Simulation summary

Crystal, Space group, Functional, Remark, Formation energy referenced to the Fm-3m phases of LiCl and LiF [meV atom⁻¹]
Li4Cl3F, Pm-3m, DFT (LDA), doubtful: the cell and its end members may not have kept one structure, 123.8
Li4ClF3, "Pm-3m, cubic", DFT (LDA), doubtful: the cell and its end members may not have kept one structure, 182.9